{"compound": "Ba₇Ca₈Ni(O₂)₁₆", "space_group": "P1, No. 1", "method": "PBE0", "cell volume per atom [Å³/atom]": 14.7}